Computed values

We ran ωB97X-D3(BJ) on gaseous Cr(CO)5(N2) (name: pentacarbonyl(dinitrogen)chromium) and found that its largest C-Cr-N angle is 180 degrees.